Calculated properties

| formula | symmetry | case | method | remark | result |
|---|---|---|---|---|---|
| InAlBP3 | Imm2 | - | MACE-MPA-0 (machine-learned potential) | - | shear modulus (VRH average) 32.65 GPa; polycrystalline Young's modulus (Hill) 86.57 GPa; isotropic Poisson ratio (VRH) 0.326; Vickers hardness (empirical model) 4.930 GPa; polycrystalline longitudinal sound velocity 5.964 km/s; aggregate shear-wave velocity VS 3.033 km/s |
| TaTi3P2 | I4mm | - | r²SCAN | - | shear modulus (VRH average) 97.01 GPa; polycrystalline Young's modulus (Hill) 246.9 GPa; elastic tensor component C11 260.8 GPa; elastic tensor component C12 144.0 GPa; elastic tensor component C13 113.4 GPa; elastic tensor component C33 374.5 GPa |
| TiVFeCo | F-43m | - | MACE-MPA-0 (machine-learned potential) | - | shear modulus (VRH average) 44.90 GPa; polycrystalline Young's modulus (Hill) 123.2 GPa; elastic tensor component C11 203.0 GPa; elastic tensor component C12 139.8 GPa; elastic tensor component C44 56.84 GPa; isotropic Poisson ratio (VRH) 0.372 |
| MoFeIrSi | R3m | - | PET-OMat-S (machine-learned potential) | - | shear modulus (VRH average) 85.69 GPa; polycrystalline Young's modulus (Hill) 227.3 GPa; elastic tensor component C11 338.5 GPa; elastic tensor component C12 161.9 GPa; elastic tensor component C13 153.9 GPa; elastic tensor component C33 343.4 GPa |
| BaAl2HfO6 | R-3 | - | r²SCAN | - | shear modulus (VRH average) 56.39 GPa; polycrystalline Young's modulus (Hill) 145.9 GPa; elastic tensor component C11 286.9 GPa; elastic tensor component C12 87.17 GPa; elastic tensor component C13 38.99 GPa |
| In5BP3Sb3 | P3m1 | - | r²SCAN | - | shear modulus (VRH average) 29.08 GPa; polycrystalline Young's modulus (Hill) 74.74 GPa; elastic tensor component C11 97.67 GPa; elastic tensor component C12 35.95 GPa; elastic tensor component C13 32.50 GPa; elastic tensor component C33 126.5 GPa |
| CdZn3Se4 | I-42m | - | PET-MAD-S 1.6 (machine-learned potential) | - | shear modulus (VRH average) 25.37 GPa; polycrystalline Young's modulus (Hill) 66.30 GPa; elastic tensor component C11 79.10 GPa; elastic tensor component C12 46.24 GPa; elastic tensor component C13 46.52 GPa; elastic tensor component C33 78.18 GPa |
| Zr4NbN4 | I4/m | lattice parameters set to Ti4NbN4 values | MACE-MPA-0 (machine-learned potential) | - | shear modulus (VRH average) 172.0 GPa; polycrystalline Young's modulus (Hill) 463.1 GPa; elastic tensor component C11 770.0 GPa; elastic tensor component C12 362.9 GPa; elastic tensor component C13 300.6 GPa; elastic tensor component C33 1085 GPa |
| Co4Pt3 | I4/mmm | - | EAM (force field) | doubtful: the cell is unstable against strain in DFT | shear modulus (VRH average) 61.70 GPa; polycrystalline Young's modulus (Hill) 168.4 GPa; elastic tensor component C11 325.8 GPa; elastic tensor component C12 163.5 GPa; elastic tensor component C13 189.5 GPa; elastic tensor component C33 202.5 GPa |
| TiWO4 | C2/m | - | CHGNet 0.3.0 (machine-learned potential) | - | shear modulus (VRH average) 26.31 GPa; polycrystalline Young's modulus (Hill) 73.77 GPa; isotropic Poisson ratio (VRH) 0.402; polycrystalline longitudinal sound velocity 5.142 km/s; aggregate shear-wave velocity VS 2.083 km/s; θD from the mean sound velocity 295.0 K |
| MnPd4 | P-1 | - | PET-OMat-S (machine-learned potential) | - | shear modulus (VRH average) 47.97 GPa; polycrystalline Young's modulus (Hill) 127.5 GPa; isotropic Poisson ratio (VRH) 0.329; polycrystalline longitudinal sound velocity 4.234 km/s; aggregate shear-wave velocity VS 2.138 km/s; θD from the mean sound velocity 288.0 K |
| Fr5BrClI3 | P-1 | P1 atomic arrangement with 42% mixed pairs | PET-MAD-S 1.6 (machine-learned potential) | - | shear modulus (VRH average) 4.21 GPa; polycrystalline Young's modulus (Hill) 10.91 GPa; maximum phonon frequency at Γ (simulation cell) 81.99 1/cm; E − E(Cm order, 37% unlike pairs) 1.136 meV/atom; isotropic Poisson ratio (VRH) 0.295; polycrystalline longitudinal sound velocity 1.732 km/s |
| Sn3Si5 | Pmm2 | - | PET-OMAD-S (machine-learned potential) | - | shear modulus (VRH average) 28.92 GPa; polycrystalline Young's modulus (Hill) 75.44 GPa; isotropic Poisson ratio (VRH) 0.304; Vickers hardness (empirical model) 4.367 GPa; polycrystalline longitudinal sound velocity 4.980 km/s; aggregate shear-wave velocity VS 2.641 km/s |
| Hf2VNi3 | R-3m | - | PET-OMat-S (machine-learned potential) | - | shear modulus (VRH average) 66.15 GPa; polycrystalline Young's modulus (Hill) 173.8 GPa; elastic tensor component C11 264.2 GPa; elastic tensor component C12 86.25 GPa; elastic tensor component C13 110.2 GPa; elastic tensor component C33 258.7 GPa |
| Sr2In2O2S3 | C2/m | - | MACE-MPA-0 (machine-learned potential) | - | shear modulus (VRH average) 25.75 GPa; polycrystalline Young's modulus (Hill) 66.08 GPa; isotropic Poisson ratio (VRH) 0.283; polycrystalline longitudinal sound velocity 4.323 km/s; aggregate shear-wave velocity VS 2.377 km/s; θD from the mean sound velocity 283.3 K |
| Mg3ZnTi2Si2O12 | P1 | - | SevenNet-l3i5+D3(BJ) (machine-learned potential) | - | shear modulus (VRH average) 52.89 GPa; polycrystalline Young's modulus (Hill) 134.8 GPa; isotropic Poisson ratio (VRH) 0.275; polycrystalline longitudinal sound velocity 6.823 km/s; aggregate shear-wave velocity VS 3.804 km/s; θD from the mean sound velocity 567.8 K |